{"compound": "MoCp(CO)2(NO) adsorbed on Mo(110) precovered with 11.4 O per nm²", "system": "surface cell area 1.75 nm²", "method": "optB88-vdW//rev-vdW-DF2", "remark": "the same calculation in rev-vdW-DF2 missed its lab check on clean surfaces; the layer rearranges into a higher form than its reference, and a lower one may exist; an adsorbed state may be short-lived; it may split as it lands; the layer has a lower arrangement that the search missed", "shift in adsorption energy vs. the clean surface (positive if weaker) [eV]": 2.96}
{"compound": "EtCp-covered Ru(0001) surface (1.9 ligands/nm²) with one H adatom added", "system": "surface cell area 1.59 nm²", "method": "rev-vdW-DF2", "remark": "this method missed its lab check on clean surfaces; the clean surface's cell may differ in width", "shift in adsorption energy vs. the clean surface (positive if weaker) [eV]": 0.01}